Simulation summary

r²SCAN+D3(BJ)-ATM+SOC run on AuAg15In4 (P4/mmm), Si(In) (site 2 of 2), 1 in every 8 substituted finished: DOS within ~0.4 eV of E_F = 0.291 states/eV per atom